DFT results

1. monoclinic ZrO2 (P21/c), Ge on Zr's site next to La on Zr's site, charge 0, spin 1/2, about C1 symmetry, nucleus: Zr with 7 O at 2.02 to 2.37 Å, 2.13 Å from the atom with the most spin: HSE06 (remark: a lower, rearranged state exists; the isotropic part lacks core polarization) b(⁹¹Zr) (axial hf coupling, A∥ = a + 2b) -0.73 MHz
2. amorphous Ga-Zn mixed oxide with a molar Ga-to-Zn ratio of 1:5, Zn atom (bonded to 4 O; 2.42 Å from the defect) at interstitial H (charge -1; as a hydroxyl; nearest metals Zn at 2.4 Å, Ga at 2.4 Å, Zn at 2.5 Å, Zn at 2.7 Å and Zn at 2.7 Å): r²SCAN (remark: not checked against measurements; a learned potential made the glass; metals trap two of the electrons, and in HSE06 such forms are almost never as stable as charge +1; includes a lasting rearrangement of the glass; without the cell's charged background, about 0.2 eV higher per unit of positive charge; with the core hole its sign may differ) initial-state Zn 1s binding energy relative to the average for zinc in the defect-free film 0.25 eV, Zn 1s binding energy shift in the initial-state approximation, relative to the same atom without the defect 0.24 eV
3. AlCl2(hmds) + e⁻ → AlCl2⁻ + hmds DEA channel in the gas phase, hmds: bis(trimethylsilyl)amido: B2GP-PLYP-D3(BJ)//ωB97X-D3(BJ) (remark: not checked against measurements) thermodynamic threshold energy at 0 K 2.69 eV
4. layered hexagonal AlN alloyed with Ca and Hf (8.33% and 8.33% of the cation sublattice, respectively), flat layers imposed, clamped to the wurtzite phase's (0001) plane at -2% biaxial strain, one quasi-random Al40Ca4Hf4N48 cell: r²SCAN+rVV10 Bader charge of Al (average) 2.51 e, Bader charge of Ca (average) 1.35 e, Bader charge of Hf (average) 2.34 e, Bader charge of N (average) -2.40 e
5. sinoite (Si2N2O), complex formed by antisite O on the N sublattice and substitutional Al on the Si site, charge -1, spin 1/2, about C1 symmetry, nucleus: N with 3 Si at 1.72 to 1.74 Å, 1.74 Å from the atom with the most spin: HSE06 (remark: this charge is never the stable one) ¹⁴N A-tensor eigenvalue of smallest magnitude 21.9 MHz, ¹⁴N principal hyperfine coupling constant (middle by magnitude) 22.1 MHz, largest-magnitude principal value of the ¹⁴N hyperfine tensor 31.8 MHz, core spin-polarisation contribution to the ¹⁴N Fermi contact term -2.64 MHz
6. the reaction Co(tmeda)Cl2* + H* → Co(tmeda)Cl* + HCl* on Co/Si-terminated CoSi2(110), tmeda: tetramethylethylenediamine: harmonic transition-state theory on r²SCAN+rVV10//rev-vdW-DF2 (remark: the same calculation in rev-vdW-DF2 missed its lab check on barriers; the path's real top is probably higher; probably too high; only an estimate, as no saddle converged) log10(kf/s⁻¹) at 200 °C, per site at unit coverages 7.5, log10(kf/s⁻¹) at 300 °C, per site at unit coverages 9.0, log10(kf/s⁻¹) at 400 °C, per site at unit coverages 10.1, log10 of the backward rate constant in site⁻¹ s⁻¹ at 300 °C and unit coverages 12.9
7. aminated m-HfO2(001) with 3.8 bridging NH2/nm² and 3.8 bridging OH/nm², C atom (in C4F5; bonded to 2 F and C; C-F 1.32 Å, C-C 1.33 Å) of reacted hexafluorobutadiene (split into C4F5 (on O) and F (on Hf)), coverage 0.95 per nm²: HSE06 ΔSCF on r²SCAN+rVV10 geometries (remark: its lab check passed, but had no case like this; the surface is metastable, as it has a lower form; other products may be lower; less sure, as electrons probably drifted into a level that the hole pulls down) C 1s binding energy (referenced to the vacuum level of the adsorbate-free surface, calibrated to one measured line) 294.17 eV
8. Ru(0001), with a quarter layer of O in hcp hollows (2×2), band of the symmetric Ru-C stretch of CH2 bonded to C and two Ru (mixed with the skeletal bend at CH2 bonded to C and two Ru; one mode per cell) at the reacting site after the step ZnEt2 → ZnEt* + Et*, 1.0 nm² cell: r²SCAN+rVV10 (remark: the product may have lower forms) mean length of the bonds involved in the stretch 2.198 Å, interatomic force constant along the bond axis, from the Cartesian Hessian 4.2 eV/Å², band composition (share of the assigned motion) 42 %
9. H diffusing outward at the Cu(100) surface, the most weakly bound atom of an adsorbed layer of 15.4 H atoms/nm² (9 per cell), with the others left on the surface, from its most stable site up to 2.15 Å deep to that on the surface: r²SCAN+rVV10 on rescaled rev-vdW-DF2 geometries (remark: not checked against measurements; a host atom moved far off its site; metastable, as a structure with another adatom moved lies lower; the saddle leads to a state with another adatom moved) energy barrier for the entire pathway, neglecting zero-point vibrational energy 0.38 eV
10. reaction Hf(HCl)CpNCl* → HfCpNCl* + HCl* on Hf/N-terminated HfN(100): harmonic transition-state theory on optB88-vdW//rev-vdW-DF2 (remark: the same calculation in rev-vdW-DF2 missed its lab check on barriers; an earlier saddle may be higher; a reactant or product has no intact minimum) log10(k1/s⁻¹), forward step, T = 200 °C 10.0, log10(k1/s⁻¹), forward step, T = 300 °C 10.7, log10(k1/s⁻¹), forward step, T = 400 °C 11.2
11. amorphous In-Ga-Zn oxide (In:Ga:Zn = 2:3:1), O atom (bonded to 3 In and 1 Ga at 1.91 to 2.44 Å), defect-free, quenched sample 8: r²SCAN with semicore states (remark: such values missed their lab check; a learned potential made the glass) ¹⁷O quadrupole coupling C_Q (eQV_zz/h) 3.07 MHz
12. Ti5Si3 (P63/mcm), Fe on Ti's site, the lowest of the inequivalent sites: optB86b-vdW on r²SCAN geometries Fe site moment, m(Fe) 0.86 μ_B